Calculated properties

Calculations on the gas-phase protolysis MoO(OH)Cl3 + H2O → MoO(OH)2Cl2 + HCl with transition-state theory with Eckart tunneling on PBE0-D3(BJ)//ωB97X-D3(BJ) (remark: the same calculation in ωB97M-V missed its lab check on rates) yield a base-10 logarithm of the limiting high-pressure rate constant k_∞ in cm³ molecule⁻¹ s⁻¹ at 100 °C of -14.3, a base-10 logarithm of the limiting high-pressure rate constant k_∞ in cm³ molecule⁻¹ s⁻¹ at 200 °C of -14.3, a base-10 logarithm of the limiting high-pressure rate constant k_∞ in cm³ molecule⁻¹ s⁻¹ at 300 °C of -14.2 and a base-10 logarithm of the limiting high-pressure rate constant k_∞ in cm³ molecule⁻¹ s⁻¹ at 400 °C of -14.1. With transition-state theory with Eckart tunneling on CCSD(T)//ωB97X-D3(BJ), we obtain for the gas-phase ligand exchange WO2(CH3)Cl + Al(CH3)3 → WO2(CH3)2 + Al(CH3)2Cl (remark: not checked against measurements; overstated, as the saddle lies below the reactants; the pair may be trapped as a complex; its basis overbinds saddles with such heavy atoms, so the barrier is probably too low) a base-10 logarithm of the limiting high-pressure rate constant k_∞ in cm³ molecule⁻¹ s⁻¹ at 100 °C of -9.8, a base-10 logarithm of the limiting high-pressure rate constant k_∞ in cm³ molecule⁻¹ s⁻¹ at 200 °C of -10.9, a base-10 logarithm of the limiting high-pressure rate constant k_∞ in cm³ molecule⁻¹ s⁻¹ at 300 °C of -11.8 and a base-10 logarithm of the limiting high-pressure rate constant k_∞ in cm³ molecule⁻¹ s⁻¹ at 400 °C of -12.3. With transition-state theory with Eckart tunneling on PW6B95-D3(BJ)//ωB97X-D3(BJ), we obtain for the gas-phase silylation WBr5 + SiHCl3 → W(SiCl3)Br4 + HBr (remark: not checked against measurements; strong spin-orbit coupling is left out) a base-10 logarithm of the limiting high-pressure rate constant k_∞ in cm³ molecule⁻¹ s⁻¹ at 100 °C of -31.0, a base-10 logarithm of the limiting high-pressure rate constant k_∞ in cm³ molecule⁻¹ s⁻¹ at 200 °C of -27.8, a base-10 logarithm of the limiting high-pressure rate constant k_∞ in cm³ molecule⁻¹ s⁻¹ at 300 °C of -25.6 and a base-10 logarithm of the limiting high-pressure rate constant k_∞ in cm³ molecule⁻¹ s⁻¹ at 400 °C of -24.1. Calculations on the gas-phase protolysis Al(CH3)3 + CH3CH2OH → Al(CH3CH2O)(CH3)2 + CH4 with transition-state theory with Eckart tunneling on CCSD(T)//ωB97X-D3(BJ) (remark: the same calculation in ωB97M-V missed its lab check on rates; overstated, as the saddle lies below the reactants) yield a base-10 logarithm of the limiting high-pressure rate constant k_∞ in cm³ molecule⁻¹ s⁻¹ at 100 °C of -12.4, a base-10 logarithm of the limiting high-pressure rate constant k_∞ in cm³ molecule⁻¹ s⁻¹ at 200 °C of -12.8, a base-10 logarithm of the limiting high-pressure rate constant k_∞ in cm³ molecule⁻¹ s⁻¹ at 300 °C of -13.1 and a base-10 logarithm of the limiting high-pressure rate constant k_∞ in cm³ molecule⁻¹ s⁻¹ at 400 °C of -13.2.